First-principles data

| Crystal | Space group | System | Method | Result |
|---|---|---|---|---|
| Ti2N | R-3m, no. 166 | - | DFT-PBEsol | D(E) averaged from about 0.2 eV below to about 0.2 eV above E_F 0.790 states/eV per atom; average Fermi velocity 3.084 10⁵ m/s; isotropically averaged Drude plasma energy 4.404 eV; intraband plasma energy for polarisation parallel to the basal plane 4.255 eV; bare c-axis plasma frequency ω_p,c 4.690 eV; product of resistivity and electron mean free path, averaged over directions 9.012 10⁻¹⁶ Ω m² |
| L12 Ni3Sn | Pm-3m, no. 221 | uniaxial strain ε = -0.8% along [001] | DFT (r2SCAN) | D(E) averaged from about 0.2 eV below to about 0.2 eV above E_F 0.661 states/eV per atom; average Fermi velocity 1.511 10⁵ m/s; E_strain 0.418 meV/atom; uniaxial tensile stress (negative in compression) -1.376 GPa |
| WPt2Cu | Pmmm, no. 47 | - | HISS+SOC | D(E) averaged from about 0.2 eV below to about 0.2 eV above E_F 0.451 states/eV per atom; average Fermi velocity 6.157 10⁵ m/s |
| Ti2MoAl | P4/mmm, no. 123 | - | SCAN+rVV10 | D(E) averaged from about 0.2 eV below to about 0.2 eV above E_F 0.612 states/eV per atom; average Fermi velocity 3.734 10⁵ m/s |
| MoRu4Al3 | P4/mmm, no. 123 | - | hybrid DFT (HSE06) | D(E) averaged from about 0.2 eV below to about 0.2 eV above E_F 0.230 states/eV per atom |
| Hf2ZrTiSi2 | Fmm2 | - | TM | D(E) averaged from about 0.2 eV below to about 0.2 eV above E_F 0.464 states/eV per atom |
| Nb5Fe | P4/mmm, no. 123 | - | HSEsol | D(E) averaged from about 0.2 eV below to about 0.2 eV above E_F 0.828 states/eV per atom; spin polarisation of the electronic states near the Fermi level 4.16 %; highest spin moment of any atom 2.726 μB |
| Ta5Fe | P4/mmm, no. 123 | +2.4% equibiaxial strain in (100) | r2SCAN+SOC | D(E) averaged from about 0.2 eV below to about 0.2 eV above E_F 0.916 states/eV per atom; highest spin moment of any atom 1.778 μB; highest atom-resolved orbital moment m_L in absolute value 0.065 μB |